Simulation summary

| Compound | Symmetry | Case | Theory | E_vac − E_CBM [eV] |
|---|---|---|---|---|
| stannite Cu2HgSiTe4(110) surface | No. 121 | outermost layer HgSiTe2, subsurface Te, from the bulk band edges | DFT-HSE06 | 4.33 |
| pre-perovskite PbTiO3(001) surface | - | outermost layer PbTiO3, subsurface PbTiO3, from the bulk band edges | DFT-r2SCAN | 3.21 |
| monoclinic Ba2SiTe2S2(001) surface | No. 11 | outermost layer Ba, subsurface Te, from the bulk band edges | r²SCAN+rVV10 | 1.97 |
| monoclinic Pb2CdO2Cl2(001) surface | No. 12 | outermost layer Cl, subsurface Pb, from the bulk band edges | DFT-HSE06 | 2.96 |